Computed values

1. non-crystalline Si2N2O with 1.7 NH2, 3.4 OH and 3.4 NH terminations per nm², C atom (bonded to 3 H and N; one of 8 alike) of intact adsorbed Hf(NMe2)4, at a coverage of 0.85/nm²: r2SCAN+rVV10 (remark: one small patch, and a learned potential made the glass; the surface is metastable, as it has a lower form) minimum C–H bond length 1.09 angstrom, distance from C to its farthest bonded H neighbor 1.10 angstrom, bonded C–N distance 1.46 angstrom, perpendicular height above the outermost heavy atom of the adsorbate-free substrate 2.5 angstrom
2. clean Mo(110), C atom (bonded to 3 H and N) of intact adsorbed HNEtMe, at a coverage of 0.89/nm²: r2SCAN+rVV10 minimum C–H bond length 1.09 angstrom, distance from C to its farthest bonded H neighbor 1.10 angstrom, bonded C–N distance 1.47 angstrom, perpendicular height above the outermost heavy atom of the adsorbate-free substrate 3.2 angstrom
3. bare Si(100) slab with p(2×2) dimer buckling, C atom (in C6H18N3Ti; bonded to 3 H and N; C-N 1.48 Å) of the adsorbed product of the step Ti(NMe2)4 → Ti(NMe2)3* + NMe2*, at a coverage of 0.85/nm²: r2SCAN+rVV10 (remark: the product may have lower forms) minimum C–H bond length 1.09 angstrom, distance from C to its farthest bonded H neighbor 1.10 angstrom, perpendicular height above the outermost heavy atom of the adsorbate-free substrate 1.1 angstrom
4. α-Al2O3 (0001) (hydroxylated, bridging OH: 15.3 nm⁻²), C atom (in C9H24N3Zr; bonded to 2 H, N and C; one of 3 alike) of the adsorbed product of the step O-H* + Zr(NEtMe)4 → O-Zr(NEtMe)3* + HNEtMe, at a coverage of 0.73/nm²: r2SCAN+rVV10 (remark: the product may have lower forms) minimum C–H bond length 1.09 angstrom, distance from C to its farthest bonded H neighbor 1.10 angstrom, bonded C–N distance 1.46 angstrom, internuclear distance of the carbon-carbon bond 1.53 angstrom, perpendicular height above the outermost heavy atom of the adsorbate-free substrate 3.6 angstrom
5. (010) β-Ga2O3 hydroxylated to 5.8 bridging and 5.8 terminal OH/nm², C atom (in C4H10Ga; bonded to 3 H and C; C-C 1.53 Å) of the adsorbed product of the step O-H* + GaEt3 → O-GaEt2* + C2H6, at a coverage of 0.73/nm²: r2SCAN+rVV10 (remark: the product may have lower forms) minimum C–H bond length 1.09 angstrom, distance from C to its farthest bonded H neighbor 1.10 angstrom, perpendicular height above the outermost heavy atom of the adsorbate-free substrate 1.3 angstrom
6. β-Si3N4 (10-10) surface without adsorbates, C atom (in C6H17HfN3; bonded to 3 H and N; 3.3 Å above the adsorbate-free surface's top heavy atom; one of 2 alike) of reacted Hf(NMe2)4 (split into C6H17HfN3 (on N and Si), H (on N) and C2H6N (on Si)), at a coverage of 0.76/nm²: r2SCAN+rVV10 (remark: other products may be lower) minimum C–H bond length 1.09 angstrom, distance from C to its farthest bonded H neighbor 1.10 angstrom, bonded C–N distance 1.45 angstrom
7. clean (10-10) surface of GaN, C atom (bonded to 3 H and C; one of 2 alike) of intact adsorbed acetylacetone (enol), at a coverage of 1.01/nm²: r2SCAN+rVV10 (remark: at best metastable, as a reacted form is lower) minimum C–H bond length 1.09 angstrom, distance from C to its farthest bonded H neighbor 1.10 angstrom, internuclear distance of the carbon-carbon bond 1.52 angstrom, perpendicular height above the outermost heavy atom of the adsorbate-free substrate 2.3 angstrom
8. pristine (001) facet of m-HfO2, C atom (bonded to 3 H and Al, and to Hf of the surface) of intact adsorbed AlMe3, at a coverage of 0.95/nm²: r2SCAN+rVV10 (remark: the surface is metastable, as it has a lower form; at best metastable, as a reacted form is lower) minimum C–H bond length 1.09 angstrom, distance from C to its farthest bonded H neighbor 1.10 angstrom, bonded C–Al distance 2.14 angstrom, r(C_ads–Hf_surf) 2.43 angstrom, perpendicular height above the outermost heavy atom of the adsorbate-free substrate 1.4 angstrom
9. α-quartz SiO2(10-10) with 7.6 vicinal silanols per nm², C atom (bonded to 3 H and Al; C-Al 1.96 Å) of intact adsorbed AlMe2Cl, at a coverage of 0.76/nm²: r2SCAN+rVV10 minimum C–H bond length 1.09 angstrom, distance from C to its farthest bonded H neighbor 1.10 angstrom, perpendicular height above the outermost heavy atom of the adsorbate-free substrate 1.9 angstrom